Computed values

With EAM (force field), we obtain for Ta$_4$Co$_5$ [I4/mmm] a lowest optical phonon at the zone centre (negative if imaginary) of 102.8 cm⁻¹.
With PET-MAD-S 1.6+D3(BJ) (machine-learned potential), we obtain for SbAt$_3$ [R$\bar{3}$] a lowest optical phonon at the zone centre (negative if imaginary) of 31.29 cm⁻¹.
Calculations on Co$_2$Hf$_3$Si$_4$ [C2/m] with PBEsol yield a lowest optical phonon at the zone centre (negative if imaginary) of 78.79 cm⁻¹.
With PBEsol, we obtain for MgLa$_3$Y$_2$ [P4/mmm] a lowest optical phonon at the zone centre (negative if imaginary) of 50.60 cm⁻¹.
Calculations on Ga$_2$Al$_3$AsSb$_4$ [Cm] with PBEsol yield a lowest optical phonon at the zone centre (negative if imaginary) of 48.59 cm⁻¹.
Calculations on CoCu$_4$ [R$\bar{3}$m] with PET-OMat-S (machine-learned potential) yield a lowest optical phonon at the zone centre (negative if imaginary) of 68.00 cm⁻¹.
Calculations on CaPdBN [P4/nmm] with PET-MAD-S 1.6 (machine-learned potential) yield a lowest optical phonon at the zone centre (negative if imaginary) of 114.7 cm⁻¹.
With SevenNet-l3i5 (machine-learned potential), we obtain for Y5IrZn4 [P4/mmm] a lowest optical phonon at the zone centre (negative if imaginary) of 38.32 cm⁻¹.
Calculations on Ag$_6$ZnSn$_2$ [Immm] with PET-OMat-S (machine-learned potential) yield a lowest optical phonon at the zone centre (negative if imaginary) of 28.90 cm⁻¹.
Calculations on MgAu$_8$Al$_2$ [C2/m] with EAM (force field) yield a lowest optical phonon at the zone centre (negative if imaginary) of 51.08 cm⁻¹.
With PBEsol, we obtain for YAuAgAl [F$\bar{4}$3m] a lowest optical phonon at the zone centre (negative if imaginary) of 78.43 cm⁻¹.
Calculations on Sc$_3$RhAu$_2$ [P4/mmm] with PET-OMat-S (machine-learned potential) yield a lowest optical phonon at the zone centre (negative if imaginary) of 51.15 cm⁻¹.
Calculations on NbFe2Te3 [P21/m] with rVV10 yield a lowest optical phonon at the zone centre (negative if imaginary) of 53.60 cm⁻¹.
Calculations on Hf2Cu2Ga [P4/mbm] with PBEsol yield a lowest optical phonon at the zone centre (negative if imaginary) of 69.54 cm⁻¹.
With PET-OMAD-S (machine-learned potential), we obtain for ZrTiPd [P4/nmm] (remark: doubtful: it relaxed to a cell whose proportions differ from the given one's by over 8%) a lowest optical phonon at the zone centre (negative if imaginary) of 76.63 cm⁻¹.
Calculations on Cs$_3$VO$_2$S$_2$ [Imm2] with PBEsol yield a lowest optical phonon at the zone centre (negative if imaginary) of 32.13 cm⁻¹.
With EAM (force field), we obtain for Ta$_2$W$_9$Mo [P$\bar{3}$m1] a lowest optical phonon at the zone centre (negative if imaginary) of 79.00 cm⁻¹.
Calculations on PtSbSe [P3m1] with PBEsol yield a lowest optical phonon at the zone centre (negative if imaginary) of 102.6 cm⁻¹.
With PET-OMAD-S (machine-learned potential), we obtain for AlP$_3$ [R$\bar{3}$m] a lowest optical phonon at the zone centre (negative if imaginary) of 127.4 cm⁻¹.
With SevenNet-l3i5+D3(BJ) (machine-learned potential), we obtain for In3Ga3SSe5 [Cm] a lowest optical phonon at the zone centre (negative if imaginary) of 34.47 cm⁻¹.
Calculations on Ti4FePd3 [P4/mmm] with EAM (force field) yield a lowest optical phonon at the zone centre (negative if imaginary) of 60.38 cm⁻¹.
With r2SCAN, we obtain for LaZnGa3 [P21/m] a lowest optical phonon at the zone centre (negative if imaginary) of 50.97 cm⁻¹.
Calculations on MgAg$_5$Ga$_6$ [C2/m] with PET-OMAD-S (machine-learned potential) yield a lowest optical phonon at the zone centre (negative if imaginary) of 47.38 cm⁻¹.
With PET-OMat-S (machine-learned potential), we obtain for AcLaS$_4$ [Cm] a lowest optical phonon at the zone centre (negative if imaginary) of 61.15 cm⁻¹.